crystal; case; method; remark; BE(Hf 4f7/2) relative to E_vac of the surface prior to adsorption (single-line experimental calibration) [eV]
aminated (001) surface of monoclinic HfO₂ with 3.8 bridging NH₂ and 3.8 bridging OH groups per nm²; "surface Hf atom (bonded to 5 O and N, and to O of the adsorbate; 1.1 Å below the adsorbate-free surface's top heavy atom) beside intact adsorbed hexafluoroacetylacetone (enol), at a coverage of 0.95/nm²"; HSE06 ΔSCF on r2SCAN+rVV10 geometries; "its lab check passed, but had no case like this; the surface is metastable, as it has a lower form; its calibration, in a metal, may not carry over; at best metastable, as a reacted form is lower; a bond of the surface opens; less sure for a transition metal in a compound"; 20.67